Calculated properties

We ran DFT-PBEsol on CoNi<sub>5</sub> (space group P2/m) (biaxially strained by +0.5% in the (100) plane) and found that its near-Fermi-level density of states (DOS, window half-width ≈ 0.2 eV) is 1.384 states/eV per atom, its degree of spin polarisation around E<sub>F</sub> is -76.36 %, its largest local spin magnetic moment μ<sub>spin</sub> is 1.696 Bohr magnetons, its energy relative to the unstrained structure is 0.641 meV atom⁻¹ and its mean in-plane normal stress in the tension-positive convention is 2.121 GPa. We ran OFR2 on VMn<sub>2</sub>Ge (space group P4/mmm) (biaxially strained by +2.4% in the (100) plane) (remark: doubtful) and found that its near-Fermi-level density of states (DOS, window half-width ≈ 0.2 eV) is 0.561 states/eV per atom, its average electron speed at the Fermi level is 2.505 10⁵ m/s, its degree of spin polarisation around E<sub>F</sub> is -87.03 %, its largest local spin magnetic moment μ<sub>spin</sub> is 1.004 Bohr magnetons, its energy relative to the unstrained structure is 15.68 meV atom⁻¹ and its mean in-plane normal stress in the tension-positive convention is 8.884 GPa. When ordered Hf<sub>0.5</sub>Zr<sub>1.5</sub>MoSi<sub>2</sub> (space group Amm2) (biaxially strained by -1% in the (001) plane) is calculated with DFT (r2SCAN), the near-Fermi-level density of states (DOS, window half-width ≈ 0.2 eV) is 0.320 states/eV per atom, the energy relative to the unstrained structure is 3.695 meV atom⁻¹ and the mean in-plane normal stress in the tension-positive convention is -3.537 GPa. When CoNiGe2Si2 (space group R3m) is calculated with LAK, the near-Fermi-level density of states (DOS, window half-width ≈ 0.2 eV) is 0.195 states/eV per atom. We ran MS1 on A15 Nb3Al (space group Pm-3n) and found that its near-Fermi-level density of states (DOS, window half-width ≈ 0.2 eV) is 1.498 states/eV per atom. We ran MS-PBEl on indium monosulfide (space group Fm-3m) (under an applied pressure of 1.5 GPa) and found that its near-Fermi-level density of states (DOS, window half-width ≈ 0.2 eV) is 0.474 states/eV per atom, its average electron speed at the Fermi level is 7.942 10⁵ m/s and its relative enthalpy ΔH vs. the I4/mmm polymorph is 111.5 meV atom⁻¹. We ran hybrid DFT (HSE06) on MnPtCo<sub>4</sub> (space group Cmmm) and found that its near-Fermi-level density of states (DOS, window half-width ≈ 0.2 eV) is 0.261 states/eV per atom, its degree of spin polarisation around E<sub>F</sub> is -35.71 % and its largest local spin magnetic moment μ<sub>spin</sub> is 4.126 Bohr magnetons. When V<sub>4</sub>PbC<sub>2</sub>As (space group P-6m2) (fixed V<sub>4</sub>GaC<sub>2</sub>As cell) is calculated with r2SCAN+rVV10, the near-Fermi-level density of states (DOS, window half-width ≈ 0.2 eV) is 0.593 states/eV per atom. We ran DFT (r2SCAN) on LaPb<sub>2</sub> (space group Cmmm) and found that its near-Fermi-level density of states (DOS, window half-width ≈ 0.2 eV) is 0.494 states/eV per atom. When TiNb<sub>3</sub>CN<sub>3</sub> (space group R3m) (biaxially strained by -3% in the (10-10) plane) is calculated with DFT (r2SCAN), the near-Fermi-level density of states (DOS, window half-width ≈ 0.2 eV) is 0.342 states/eV per atom, the energy relative to the unstrained structure is 36.48 meV atom⁻¹ and the mean in-plane normal stress in the tension-positive convention is -18.62 GPa. We ran r2SCAN+SOC on Au<sub>3</sub>Cu<sub>3</sub>Ga<sub>2</sub> (space group Pmmm) and found that its near-Fermi-level density of states (DOS, window half-width ≈ 0.2 eV) is 0.275 states/eV per atom. We ran M06-SX on gallium selenide (space group F-43m) and found that its near-Fermi-level density of states (DOS, window half-width ≈ 0.2 eV) is 0.551 states/eV per atom and its average electron speed at the Fermi level is 6.249 10⁵ m/s. We ran DFT (r2SCAN) on NaFeP (space group P4/nmm) (at 4.5 GPa) and found that its near-Fermi-level density of states (DOS, window half-width ≈ 0.2 eV) is 0.373 states/eV per atom. We ran DFT-PBEsol on Ta<sub>4</sub>W<sub>2</sub>Mo<sub>3</sub> (space group P-3m1) and found that its near-Fermi-level density of states (DOS, window half-width ≈ 0.2 eV) is 0.568 states/eV per atom. When GeNi<sub>6</sub>Ga (space group P4/mmm) is calculated with DFT-PBEsol, the near-Fermi-level density of states (DOS, window half-width ≈ 0.2 eV) is 0.936 states/eV per atom, the degree of spin polarisation around E<sub>F</sub> is -27.45 % and the largest local spin magnetic moment μ<sub>spin</sub> is 0.168 Bohr magnetons. When CrCo<sub>2</sub>Ge (space group P4/mmm) (biaxially strained by +0.8% in the (110) plane) is calculated with DFT-PBEsol, the near-Fermi-level density of states (DOS, window half-width ≈ 0.2 eV) is 0.512 states/eV per atom, the average electron speed at the Fermi level is 2.349 10⁵ m/s, the degree of spin polarisation around E<sub>F</sub> is 89.50 %, the largest local spin magnetic moment μ<sub>spin</sub> is 1.959 Bohr magnetons, the energy relative to the unstrained structure is 1.112 meV atom⁻¹ and the mean in-plane normal stress in the tension-positive convention is 2.113 GPa. We ran TM on InB<sub>4</sub>N<sub>3</sub>P<sub>2</sub> (space group R3m) and found that its near-Fermi-level density of states (DOS, window half-width ≈ 0.2 eV) is 0.083 states/eV per atom. We ran LDA (VWN) on LuCu<sub>2</sub>GeP (space group I4mm) and found that its near-Fermi-level density of states (DOS, window half-width ≈ 0.2 eV) is 0.446 states/eV per atom. We ran rev-vdW-DF2 on chromium tritelluride (space group P2<sub>1</sub>/m) and found that its near-Fermi-level density of states (DOS, window half-width ≈ 0.2 eV) is 0.474 states/eV per atom, its degree of spin polarisation around E<sub>F</sub> is 18.61 % and its largest local spin magnetic moment μ<sub>spin</sub> is 2.219 Bohr magnetons. When Rh<sub>3</sub>Mg<sub>2</sub>In (space group P4/mmm) is calculated with DFT-PBEsol, the near-Fermi-level density of states (DOS, window half-width ≈ 0.2 eV) is 0.417 states/eV per atom, the Hill shear modulus is 72.86 GPa, the Hill-averaged Young's modulus is 186.5 GPa, the elastic modulus C<sub>11</sub> is 211.9 GPa, the elastic modulus C<sub>12</sub> is 105.9 GPa and the elastic modulus C<sub>13</sub> is 104.6 GPa. When VClBr3 (space group Pmn21) (at 2 GPa) is calculated with DFT (LDA), the near-Fermi-level density of states (DOS, window half-width ≈ 0.2 eV) is 0.881 states/eV per atom, the degree of spin polarisation around E<sub>F</sub> is 100 % and the largest local spin magnetic moment μ<sub>spin</sub> is 1.045 Bohr magnetons. When Ba<sub>2</sub>RhPdSn<sub>4</sub> (space group Amm2) ((100) plane strained biaxially by +3%, remaining dimensions unchanged) is calculated with vdW-DF-C09 (remark: doubtful: the k-mesh, or the interpolation on it, may be too coarse), the near-Fermi-level density of states (DOS, window half-width ≈ 0.2 eV) is 0.493 states/eV per atom. When AgInSeTe (space group R3m) (biaxially strained by -2.4% in the (0001) plane) is calculated with TM, the near-Fermi-level density of states (DOS, window half-width ≈ 0.2 eV) is 0.269 states/eV per atom, the energy relative to the unstrained structure is 6.750 meV atom⁻¹ and the mean in-plane normal stress in the tension-positive convention is -1.344 GPa. We ran MS0 on Co<sub>2</sub>O (space group P-31m) and found that its near-Fermi-level density of states (DOS, window half-width ≈ 0.2 eV) is 0.413 states/eV per atom, its degree of spin polarisation around E<sub>F</sub> is -72.49 % and its largest local spin magnetic moment μ<sub>spin</sub> is 2.179 Bohr magnetons. When UIr<sub>2</sub>Ge<sub>2</sub> (space group I4/mmm) (biaxially strained by +3% in the (001) plane) is calculated with PBEsol+SOC (remark: not the ground state; doubtful), the near-Fermi-level density of states (DOS, window half-width ≈ 0.2 eV) is 1.479 states/eV per atom, the largest local spin magnetic moment μ<sub>spin</sub> is 1.505 Bohr magnetons and the maximum on-site orbital magnetic moment (absolute value) is 2.573 Bohr magnetons. We ran DFT-PBEsol on FeCo<sub>4</sub>Ga<sub>3</sub> (space group R-3m) (biaxially strained by -1% in the (0001) plane) and found that its near-Fermi-level density of states (DOS, window half-width ≈ 0.2 eV) is 0.454 states/eV per atom, its degree of spin polarisation around E<sub>F</sub> is 46.27 %, its largest local spin magnetic moment μ<sub>spin</sub> is 2.703 Bohr magnetons, its energy relative to the unstrained structure is 3.131 meV atom⁻¹ and its mean in-plane normal stress in the tension-positive convention is -4.303 GPa. We ran hybrid DFT (HSE06) on Co<sub>3</sub>AgCu<sub>4</sub> (space group Pmm2) (fixed Pt<sub>3</sub>AgCu<sub>4</sub> cell) and found that its near-Fermi-level density of states (DOS, window half-width ≈ 0.2 eV) is 0.273 states/eV per atom, its degree of spin polarisation around E<sub>F</sub> is -14.34 % and its largest local spin magnetic moment μ<sub>spin</sub> is 2.088 Bohr magnetons. We ran hybrid DFT (HSE06) on ScPdCu<sub>3</sub>Ni (space group R3m) (biaxially strained by +1.5% in the (0001) plane) and found that its near-Fermi-level density of states (DOS, window half-width ≈ 0.2 eV) is 0.317 states/eV per atom. We ran LAK on HfNb<sub>2</sub>MoC<sub>4</sub> (space group C2/m) (-1.5% [001] uniaxial strain) and found that its near-Fermi-level density of states (DOS, window half-width ≈ 0.2 eV) is 0.406 states/eV per atom. We ran revTPSS on Sr2MgPd4Sb3 (space group P-4m2) and found that its near-Fermi-level density of states (DOS, window half-width ≈ 0.2 eV) is 0.414 states/eV per atom. We ran rSCAN on TaRhAl5 (space group P4/mmm) (on the lattice of ZrRhAl5) and found that its near-Fermi-level density of states (DOS, window half-width ≈ 0.2 eV) is 0.443 states/eV per atom. When Pd<sub>2</sub>CuGe (space group Fm-3m) (fixed Pd<sub>2</sub>CuSn cell) is calculated with hybrid DFT (HSE06), the near-Fermi-level density of states (DOS, window half-width ≈ 0.2 eV) is 0.358 states/eV per atom and the average electron speed at the Fermi level is 9.398 10⁵ m/s.